[PBEsol on HSE06 geometries] zinc-blende GaP (F-43m), Te on P's site next to a vacancy of Ga, charge -1, spin 1/2, about Cs symmetry, nucleus: P with 3 Ga at 2.31 to 2.33 Å, 3.73 Å from the atom with the most spin, mean of 2 alike (remark: the isotropic part lacks core polarization; in a test radical the isotropic part was over 25% off the all-electron value): isotropic hfcc a(³¹P) = 73.2 MHz, axial hyperfine parameter b of phosphorus-31 (with A∥ = a + 2b) = 16.9 MHz
[rev-vdW-DF2] Sc substituting for one Si atom in the top layer of the Co/Si-terminated CoSi(100) surface (remark: this method missed its lab check on pure metals): solute segregation energy (zero at the corresponding site 4.4 Å deep, negative where this site is more stable) = -1.07 eV
[PBE0-D3(BJ)/SMD//B3LYP-D4] the aqueous cleavage of the Ta-O bond of TaO(OH)2-OTaO(OH)2 (a cluster model of Ta2O5) by OH⁻, no further explicit waters, etchant at 1 mol/L, hydrolysis (remark: this method missed its lab check; in ωB97M-V/SMD it lies below a neighboring minimum, so is no barrier from that side; includes the metal's uptake of water; the metal may hold too few waters; with so few waters the separated reactants lie too high, so the etchant seems too reactive; forms with a further bridge, which can be much lower, were left out): Gibbs free energy of activation for Ta–O bond cleavage at 25 °C relative to the separated reactants = -59.0 kJ mol⁻¹
[HSE06 hybrid DFT] B on Si's site with added H near the interface of nitrided SiO2 on the polar faces of 4H-SiC, nitrided SiO2/4H-SiC interface 1 (Si face, (0001)), 3.7 Å into the 4H-SiC (remark: one site in one model): net spin polarization N↑ − N↓ in charge state -1 = 1 Bohr magnetons, maximum Hirshfeld spin moment on a single atom (B), charge state -1 = 0.19 Bohr magnetons
[rev-vdW-DF2] Ti(cyclo[CCHCHCHCH])Cl3* dissociation to TiCl3* + cyclo[CCHCHCHCH]* over the Si/Ti-terminated (0001) facet of Ti5Si3 (remark: this method missed its lab check; a bond is so stretched that an adsorbate may be little more than its pieces; the program warned about an electronic state): activation barrier relative to the adsorbed reactant = 0.37 eV
[CCSD(T)//ωB97X-D3(BJ)] vapor-phase ligand metathesis of SiHF3 with SiH4 giving SiH2F2 and SiH3F (remark: not checked against measurements): enthalpy of reaction at 298 K = 36.8 kJ mol⁻¹
[PBEsol at r²SCAN's lattice] HfSiO4 (I41/amd), F on O's site next to Si on Hf's site, charge 0, C1 symmetry, local vibrational mode: the only one, mainly a stretch of Si-F, in a phonon gap (remark: its lab check passed, but had no case like this): harmonic frequency = 787 1/cm
[HSE06//r²SCAN+rVV10] GaN (0001) face bearing H2O on one in four first-layer Ga atoms and OH on all the others, once it has adsorbed 5.7 HF/nm², removal of one surface atom as NH3(g), periodic surface cell, 1.05 nm² in area (remark: not checked against measurements; a rebuilt layer, which a real surface needn't reach; an upper bound; the polar slab has an unscreened field; the starting surface has a lower form): minimum removal energy over the sites sampled, any ligands coming from the surface = 1.14 eV
[ωB97X-D3(BJ)] gaseous NbF5(NCMe), name: (acetonitrile)pentafluoroniobium: center-to-ligand d_min(Nb–F) = 1.836 Å, largest Nb–F separation between centre and ligand = 1.872 Å, interatomic distance d(Nb-N) = 2.331 Å, minimum bond angle θ(F–Nb–F) = 89 °, widest F–Nb–F angle = 162 °, minimum bond angle θ(F–Nb–N) = 81 °
[ωB97M-V/SMD//B3LYP-D4] rupture of the Ta–N bond of TaO(OH)2-NHTaO(OH)2 (a molecular model of the oxidised surface of tantalum nitride) by the OH⁻ anion in water, explicit solvation by 3 extra waters, 1 molar etchant, hydrolytic mechanism (remark: this method missed its lab check; includes the metal's uptake of water; the metal may hold too few waters; forms with a further bridge, which can be much lower, were left out): Gibbs free energy of association of the separated reactants into the reactant complex at 25 °C = -176.7 kJ mol⁻¹, Gibbs free energy of activation for Ta–N bond cleavage at 25 °C relative to the separated reactants = -134.7 kJ mol⁻¹, relative Gibbs energy of the post-reaction complex (25 °C, separated reactants as zero) = -210.2 kJ mol⁻¹
[r²SCAN+rVV10] Fe ad-cluster of 4 atoms on Rh(111), before reaction with the surface (remark: this method missed its lab check; the slab's magnetism may be an artefact): energy of the heaped or upright form relative to the flat-lying form = 1.49 eV
[r2SCAN meta-GGA] Si3Ge in the P-4m2 structure with 2.08% substitution of Si by Tl (7.5×10²⁰ cm⁻³), ordered alloy, neutral dopant supercell, mm2 site bonded to 2 Si and 2 Ge, cell not relaxed after doping (undoped r2SCAN lattice) (remark: not checked against measurements; another form is close in energy, and other methods may prefer it): relative change in lattice parameter c on relaxing the cell = 0.452 %, relative linear expansion perpendicular to c expected on cell optimization = 0.257 %, dopant lattice expansion coefficient β = (Δa/a)/N = 4.28 Å^3, calculated bandgap shift caused solely by the dopants' lattice strain = 0.012 eV
[harmonic transition-state theory on RPBE//rev-vdW-DF2] conversion of adsorbed Ir(acac)(CO)2 into Ir(CH3C(O)CC(CH3)O)(CO)2* and H* on Ir(211) pre-covered with 4.4 Al atoms nm⁻², 1.82 nm² cell, acac: acetylacetonate (remark: only an estimate, as no saddle converged; may be too fast, as any rise to the separated fragments isn't counted): log10 of the reaction probability per gas-surface collision at 300 °C = -0.6
[r²SCAN+rVV10] one N2 molecule on free-standing graphene with a divacancy, TS geometry for crossing the membrane (remark: bonds of the sheet break open; the gas bonds to the opening on its way, and may stay there; the molecule splits and forms again on the way; the molecule can also react with the sheet; within the noise): adsorbate harmonic frequency with the sheet frozen (5th highest mode) = 99 1/cm
[r2SCAN meta-GGA] an O vacancy near the interface of SiO2 on Si(110), 5.0 Å into the amorphous SiO2 from interface 1, total charge 0, reaction: Si-Si + a free H atom → Si• + H-Si, or a bridge of H (remark: one path at one site in one model; not checked against measurements): initial-state energy referenced to the neutral site and a free hydrogen atom = -0.03 eV, relative energy of the transition state, referenced to the neutral site plus a free H atom = 0.92 eV, E_fin relative to the isolated neutral site and a free H atom = -1.52 eV
[DD-PBE0 on HSE06 geometries] sapphire (alumina), Ga_Al–Ge_Al complex, charge 0, spin 1/2, about C3 symmetry, nucleus: Al with 6 O at 1.84 to 1.98 Å, 2.85 Å from the atom with the most spin, mean of 3 alike (remark: this charge is never the stable one): e²qQ/h of ²⁷Al = 2.20 MHz, net unpaired spin inside the atomic Voronoi polyhedron = -0.001 electrons